First-principles data

TiSbTe (C2/m), neutral Sb-on-Ti antisite, 30-atom cell, from the pure elements by LDA (remark: doubtful: it includes the strain energy of another functional's geometry) => formation enthalpy 3.05 eV